GGA-PBE run on IrMg2 in I4/mmm finished: mean atomic volume = 16.9 Å^3/atom
r²SCAN run on Gd2SiS in I4_1/amd finished: mean atomic volume = 24.0 Å^3/atom